When an isolated He⁰–Ru⁰ atom pair (head-on impact, CM-frame energies, lowest electronic state obtained) is calculated with scalar-relativistic r²SCAN (remark: not checked against measurements), the r_min at 1000 eV is 0.2678 Å and the r_min at 3000 eV is 0.1505 Å. We ran scalar-relativistic r²SCAN on an isolated Ag⁰–Hg⁰ atom pair (head-on impact, CM-frame energies, lowest electronic state obtained) (remark: not checked against measurements) and found that its r_min at 1000 eV is 0.755 Å and its r_min at 3000 eV is 0.555 Å. We ran scalar-relativistic CCSD(T) on an isolated B⁰–O⁰ atom pair (head-on impact, CM-frame energies, lowest electronic state obtained) (remark: not checked against measurements) and found that its r_min at 1000 eV is 0.1995 Å and its r_min at 3000 eV is 0.1054 Å. When an isolated pair of neutral Pt and Hg atoms (lowest electronic state found, head-on collision, by centre-of-mass energy) is calculated with scalar-relativistic CCSD(T) (remark: not checked against measurements; lacks spin-orbit coupling, which matters here), the r_min at 1 eV is 2.106 Å, the r_min at 3 eV is 1.991 Å, the r_min at 10 eV is 1.796 Å, the r_min at 30 eV is 1.571 Å and the r_min at 100 eV is 1.297 Å. We ran scalar-relativistic PBE0 on an isolated Mn⁰–Ga⁰ atom pair (head-on impact, CM-frame energies, lowest electronic state obtained) (remark: not checked against measurements) and found that its r_min at 1 eV is 1.956 Å, its r_min at 3 eV is 1.757 Å, its r_min at 10 eV is 1.507 Å, its r_min at 30 eV is 1.262 Å, its r_min at 100 eV is 0.989 Å and its r_min at 300 eV is 0.754 Å. We ran scalar-relativistic Hartree-Fock on an isolated neutral Ru–Ru atom pair (head-on impact, CM-frame energies, lowest electronic state obtained) (remark: not checked against measurements) and found that its r_min at 10 eV is 1.623 Å, its r_min at 30 eV is 1.366 Å, its r_min at 100 eV is 1.126 Å, its r_min at 300 eV is 0.909 Å, its r_min at 1000 eV is 0.687 Å and its r_min at 3000 eV is 0.488 Å. We ran scalar-relativistic CCSD(T) on an isolated B⁰–Cs⁰ atom pair (head-on impact, CM-frame energies, lowest electronic state obtained) (remark: not checked against measurements) and found that its r_min at 1 eV is 2.013 Å, its r_min at 3 eV is 1.796 Å, its r_min at 10 eV is 1.487 Å, its r_min at 30 eV is 1.208 Å, its r_min at 100 eV is 0.901 Å and its r_min at 300 eV is 0.640 Å. When an isolated Si⁰–Hf⁰ atom pair (head-on impact, CM-frame energies, lowest electronic state obtained) is calculated with scalar-relativistic ωB97M-V (remark: not checked against measurements; lacks spin-orbit coupling, which matters here), the r_min at 1 eV is 1.820 Å, the r_min at 3 eV is 1.727 Å, the r_min at 10 eV is 1.538 Å, the r_min at 30 eV is 1.306 Å and the r_min at 100 eV is 1.037 Å. When an isolated Mn⁰–Pt⁰ atom pair (head-on impact, CM-frame energies, lowest electronic state obtained) is calculated with scalar-relativistic CCSD(T) (remark: not checked against measurements; lacks spin-orbit coupling, which matters here; less sure, as one determinant describes the pair poorly), the r_min at 1 eV is 1.788 Å and the r_min at 3 eV is 1.707 Å. When an isolated Ga⁰–Hf⁰ atom pair (head-on impact, CM-frame energies, lowest electronic state obtained) is calculated with scalar-relativistic MP2 (remark: not checked against measurements; lacks spin-orbit coupling, which matters here), the r_min at 1 eV is 2.020 Å, the r_min at 3 eV is 1.878 Å, the r_min at 10 eV is 1.632 Å, the r_min at 30 eV is 1.382 Å and the r_min at 100 eV is 1.110 Å. When an isolated Be⁰–Cr⁰ atom pair (head-on impact, CM-frame energies, lowest electronic state obtained) is calculated with scalar-relativistic MP2 (remark: not checked against measurements), the r_min at 1000 eV is 0.2865 Å and the r_min at 3000 eV is 0.1685 Å. When an isolated Rb⁰–W⁰ atom pair (head-on impact, CM-frame energies, lowest electronic state obtained) is calculated with scalar-relativistic CCSD(T) (remark: not checked against measurements; lacks spin-orbit coupling, which matters here; less sure, as one determinant describes the pair poorly), the r_min at 1 eV is 2.274 Å. When an isolated Zr⁰–La⁰ atom pair (head-on impact, CM-frame energies, lowest electronic state obtained) is calculated with scalar-relativistic MP2 (remark: not checked against measurements; far from CCSD(T), as second order isn't enough), the r_min at 1 eV is 1.938 Å, the r_min at 3 eV is 1.870 Å and the r_min at 10 eV is 1.722 Å. We ran scalar-relativistic MP2 on an isolated P⁰–Cd⁰ atom pair (head-on impact, CM-frame energies, lowest electronic state obtained) (remark: not checked against measurements) and found that its r_min at 1 eV is 2.069 Å, its r_min at 3 eV is 1.836 Å, its r_min at 10 eV is 1.566 Å, its r_min at 30 eV is 1.301 Å, its r_min at 100 eV is 1.020 Å and its r_min at 300 eV is 0.793 Å. We ran scalar-relativistic PBE0 on an isolated pair of neutral Cl and Pb atoms (lowest electronic state found, head-on collision, by centre-of-mass energy) (remark: not checked against measurements) and found that its r_min at 300 eV is 0.866 Å, its r_min at 1000 eV is 0.624 Å and its r_min at 3000 eV is 0.4354 Å. When an isolated Mn⁰–Kr⁰ atom pair (head-on impact, CM-frame energies, lowest electronic state obtained) is calculated with scalar-relativistic LDA (remark: not checked against measurements), the r_min at 1 eV is 2.163 Å, the r_min at 3 eV is 1.888 Å, the r_min at 10 eV is 1.584 Å, the r_min at 30 eV is 1.314 Å, the r_min at 100 eV is 1.031 Å and the r_min at 300 eV is 0.801 Å. When an isolated Mn⁰–Br⁰ atom pair (head-on impact, CM-frame energies, lowest electronic state obtained) is calculated with scalar-relativistic LDA (remark: not checked against measurements), the r_min at 1 eV is 1.674 Å, the r_min at 3 eV is 1.609 Å, the r_min at 10 eV is 1.465 Å, the r_min at 30 eV is 1.269 Å, the r_min at 100 eV is 1.014 Å and the r_min at 300 eV is 0.792 Å. When an isolated F⁰–Rb⁰ atom pair (head-on impact, CM-frame energies, lowest electronic state obtained) is calculated with scalar-relativistic CCSD(T) (remark: not checked against measurements), the r_min at 1 eV is 1.562 Å, the r_min at 3 eV is 1.493 Å, the r_min at 10 eV is 1.330 Å, the r_min at 30 eV is 1.106 Å, the r_min at 100 eV is 0.864 Å and the r_min at 300 eV is 0.658 Å. We ran scalar-relativistic PBE0 on an isolated B⁰–Cr⁰ atom pair (head-on impact, CM-frame energies, lowest electronic state obtained) (remark: not checked against measurements) and found that its r_min at 1 eV is 1.437 Å, its r_min at 3 eV is 1.306 Å, its r_min at 10 eV is 1.101 Å, its r_min at 30 eV is 0.900 Å, its r_min at 100 eV is 0.688 Å and its r_min at 300 eV is 0.4976 Å. When an isolated pair of neutral F and Hg atoms (lowest electronic state found, head-on collision, by centre-of-mass energy) is calculated with scalar-relativistic PBE0 (remark: not checked against measurements), the r_min at 1000 eV is 0.516 Å and the r_min at 3000 eV is 0.3502 Å. We ran scalar-relativistic Hartree-Fock on an isolated pair of neutral O and Mg atoms (lowest electronic state found, head-on collision, by centre-of-mass energy) (remark: not checked against measurements) and found that its r_min at 1000 eV is 0.3035 Å and its r_min at 3000 eV is 0.1725 Å. We ran scalar-relativistic ωB97M-V on an isolated Mg⁰–Zn⁰ atom pair (head-on impact, CM-frame energies, lowest electronic state obtained) (remark: not checked against measurements) and found that its r_min at 1000 eV is 0.446 Å and its r_min at 3000 eV is 0.2946 Å. When an isolated Cl⁰–Hf⁰ atom pair (head-on impact, CM-frame energies, lowest electronic state obtained) is calculated with scalar-relativistic LDA (remark: not checked against measurements), the r_min at 300 eV is 0.815 Å, the r_min at 1000 eV is 0.582 Å and the r_min at 3000 eV is 0.4133 Å. We ran scalar-relativistic ωB97M-V on an isolated neutral Ar–Ar atom pair (head-on impact, CM-frame energies, lowest electronic state obtained) (remark: the same calculation in r2SCAN missed its lab check on noble gases' repulsion below 80 eV) and found that its r_min at 1000 eV is 0.4557 Å and its r_min at 3000 eV is 0.2936 Å.